Crystal, Symmetry, System, experimental value, Method, Result
PtSnO4, "I41md, no. 109", -, -, HSE06, volume 11.3 Å³ per atom
TiTaRe2, Fm-3m, -, -, r2SCAN, energy of formation -0.51 eV per atom
ilmenite-type zinc metastannate, "R-3, no. 148", -, -, "HSE06 (on a learned potential's structures, which DFT didn't relax again where its forces were small, with any size correction from that potential's own relaxations, and in HSE06's lattice)", "migration barrier for interstitial H along the easiest path, by HSE06 0.646 eV"
SrAuAs, P63/mmc, -, -, r2SCAN, bulk modulus 63 GPa
HfTa2C2, R-3m, -, -, r2SCAN, net moment 0.00 μB per atom
Ba4In2Te2Se5(211) slab, "P4/mbm, no. 127", -, -, r²SCAN+rVV10, surface energy 0.60 J/m²
Te2O5, P21, -, density 5.69 g/cm³, r²SCAN+rVV10, density 5.78 g/cm³; energy above competing phases -1 meV/atom; cohesive energy 3.81 eV/atom
tungsten (W), "Im-3m, no. 229", -, -, r2SCAN, energy of formation 0.00 eV per atom
YCu3S3, "R-3, no. 148", "temperature: 300, doping: 20", -, r²SCAN with spin-orbit coupling, conductivity mass with 10²⁰ electrons per cm³ at 300 K 0.87 mₑ; peak power factor with electrons at 300 K for 10 fs 14.1 μW/(cm K²); peak power factor with electrons at 300 K for 10 fs along the best axis 14.7 μW/(cm K²); conductivity mass with 10²⁰ holes per cm³ at 300 K 0.85 mₑ; peak power factor with holes at 300 K for 10 fs 8.5 μW/(cm K²); peak power factor with holes at 300 K for 10 fs along the best axis 12.2 μW/(cm K²)
CaP, P-62m, -, -, r2SCAN, volume 24.1 Å³ per atom
UTaC2(10-14) slab, "R-3m, no. 166", -, -, r2SCAN, surface energy 1.73 J/m²
mullite-type Al5O6(BO3), -, -, -, the RPA on the rivals' mixture (on r²SCAN's orbitals), energy above the rivals' mixture by the RPA 1 meV per atom